Calculated properties

According to HSE06+D3, jamesonite (Pb4FeSb6S14) (remark: D3 may have made this false) has a spin moment per Fe atom of 3.45 Bohr magnetons.

According to BEEF-vdW, barium nickel tungstate (Ba2NiWO6) in #225 (remark: in its own antiferromagnetic order) has a magnetic moment per atom of 0.0 μB per atom.